Calculated properties

With GGA-PBE, we obtain for ordered Sn0.5Si0.5O2 (F-43m) (remark: doubtful) a harmonic mean of the directional hole effective masses of 2.584 m_e.
With GGA-PBE, we obtain for SrFeNO2 (P4/mmm) (biaxial ε∥ = -2%, (001) plane) an a-axis length of 3.917 Å, a c lattice constant of 3.634 Å, a mass density of 5.644 g/cc, a mean nearest-neighbor separation of 2.044 Å, a smallest first-neighbour distance of nitrogen of 1.817 Å and a distance from nitrogen to the furthest atom in its first coordination sphere of 1.817 Å.